At the DFT-r2SCAN level, an ultrathin sheet of HfZrSe4 shows a conduction band minimum below the vacuum level of 5.10 eV.
According to DFT-PBEsol, a sheet of GeS (remark: doubtful: it relaxed to a cell whose proportions differ from the given one's by over 8%) has a conduction band minimum below the vacuum level of 3.32 eV.
According to DFT (LDA), an ultrathin sheet of ZrSn3S8 (uniaxial strain of +0.75% in the sheet plane, transverse to the shortest primitive vector) has a conduction band minimum below the vacuum level of 6.22 eV.
According to DFT-r2SCAN, a sheet of HfTiSe4 has a conduction band minimum below the vacuum level of 5.41 eV.
At the DFT (LDA) level, an ultrathin sheet of WMoS4 (uniaxial strain of +0.75% in the sheet plane, transverse to the shortest primitive vector) shows a conduction band minimum below the vacuum level of 4.46 eV.
According to DFT-PBEsol, an ultrathin sheet of Mo2S3Se (remark: doubtful) has a conduction band minimum below the vacuum level of 4.27 eV.
According to r²SCAN+rVV10, a sheet of Sn2SeTe has a conduction band minimum below the vacuum level of 3.29 eV.
At the DFT-PBEsol level, an ultrathin sheet of MoS2 (biaxially strained in plane by -1.2%) shows a conduction band minimum below the vacuum level of 4.04 eV.
At the DFT (LDA) level, an ultrathin sheet of CoIrCl6 (biaxially strained in plane by +2.25%) shows a conduction band minimum below the vacuum level of 5.40 eV.
At the DFT-r2SCAN level, an ultrathin sheet of Bi3ScSe3Te3 (remark: doubtful) shows a conduction band minimum below the vacuum level of 5.04 eV.
At the r²SCAN+rVV10 level, a sheet of HfZrSnSe6 shows a conduction band minimum below the vacuum level of 5.77 eV.
According to vdW-DF, an ultrathin sheet of PbSb2Te4 has a conduction band minimum below the vacuum level of 4.42 eV.
According to DFT-PBEsol, an ultrathin sheet of ScSb3SeTe5 (remark: doubtful) has a conduction band minimum below the vacuum level of 4.53 eV.
According to DFT-r2SCAN, an ultrathin sheet of GeSe (biaxially strained in plane by +1.5%) has a conduction band minimum below the vacuum level of 3.39 eV.
At the DFT-PBEsol level, an ultrathin sheet of VReSe2S2 (remark: doubtful) shows a conduction band minimum below the vacuum level of 4.36 eV.
According to DFT-r2SCAN, an ultrathin sheet of HfSe2 has a conduction band minimum below the vacuum level of 4.94 eV.
At the rev-vdW-DF2 level, an ultrathin sheet of TiSnS4 (at the lattice parameters of ZrSnS4) shows a conduction band minimum below the vacuum level of 6.54 eV.
According to DFT-HSE06, an ultrathin sheet of BiSbBr6 has a conduction band minimum below the vacuum level of 3.98 eV.
At the DFT-HSE06 level, an ultrathin sheet of In3GaTe2Se2 (uniaxial strain of -1% in the sheet plane, transverse to the shortest primitive vector) (remark: doubtful) shows a conduction band minimum below the vacuum level of 4.00 eV.
At the HSE06@PBE level, a sheet of SrBiS2F shows a conduction band minimum below the vacuum level of 4.15 eV.
According to DFT-PBEsol, an ultrathin sheet of Ga4Te2SeS (remark: doubtful) has a conduction band minimum below the vacuum level of 4.02 eV.
At the rev-vdW-DF2 level, a sheet of GeSb2Se4 (-1% uniaxial strain in its plane, at right angles to a shortest lattice vector) (remark: doubtful) shows a conduction band minimum below the vacuum level of 4.92 eV.
At the DFT (LDA) level, an ultrathin sheet of In4Te2SeS (εxx = +1.5%, other strain components zero, x ∥ shortest lattice vector) (remark: doubtful) shows a conduction band minimum below the vacuum level of 4.72 eV.
According to MS2, an ultrathin sheet of Sb2Se3 has a conduction band minimum below the vacuum level of 4.95 eV.